Simulation summary

Formula & Case & Theory & Remark & d$_{TS}$(Al-H), breaking bond [angstrom] & Rigid-slab imaginary frequency at the first-order saddle point, given as a positive number [cm^-1] & net charge on the adsorbate at the saddle point (Bader partitioning) [e] & ZPE correction to the forward barrier [eV] \\
\hline
the reaction AlH(CH3)2* → Al(CH3)2* + H* on Al-terminated Al3Ta(110) precovered with 8.6 CH3O per nm² & 1.4 nm² cell & rev-vdW-DF2 & the layer has a lower arrangement that the search missed; the surface itself rearranges; the layer rearranges into a higher form than its reference, and a lower one may exist; the barrier may be too low, as DFT didn't follow the whole path & 2.14 & 88 & -0.47 & -0.03 \\